A (110)-oriented surface of CsCl-type cobalt monoaluminide (10.1 Å film) was studied in LDA, where its calculated band gap equals 0.00 eV. Experiment gives bulk CoAl (Pm-3m) a band gap of 0 eV (metallic, no gap). A neutral vacant platinum site (Va_Pt) in Ti₂PtNiSi₂ in Pmn2₁ (24-atom cell) was studied in r2SCAN, where its mean outward shift of the defect site's first shell of neighbours equals -0.062 Å and its largest shift of a host atom equals 0.218 Å. Sb substituting for Si (next to 2 Ni, 4 Pt and 2 Si) in Pt3NiSi4 in Pm (6.25% Sb) was studied in PBEsol, where its lattice constant a equals 5.481 Å, its lattice constant b equals 3.589 Å, its lattice constant c equals 5.884 Å, its mean distance from the doped site to its 8 nearest neighbours equals 2.684 Å and its change in volume per atom equals 2.255 %. Bismuth-site tin (Sn_Bi) (3-fold site) in beta-bismuth(I) iodide (1 in 12) was studied in MACE-MPA-0+D3(BJ) (machine-learned potential), where its substitution energy equals 0.51 eV. Within MACE-MPA-0 (machine-learned potential), a (001)-oriented surface of NaLaO₂ (sodium lanthanum oxide) in I4₁/amd (14.2 Å film) is found to have a surface energy of 0.51 J/m². A neutral Al vacancy in InAlN2 in P3m1 (36-atom cell) was studied in PBEsol (remark: doubtful: the moment doesn't fit the electron count, so bands are partly filled on this k-mesh), where its net spin moment of the cell equals 2.867 μB and its largest spin moment on one atom equals 0.457 μB. Within MEAM (force field), MgAl₇ in R3̄m is found to have a lowest optical phonon at the zone centre (negative if imaginary) of 58.59 cm⁻¹. Carbon-site phosphorus (P_C) in Nb₂W₃C₂N₃ in P6̄m2 (1 in 8) was studied in PBE, where its substitution energy equals 1.22 eV.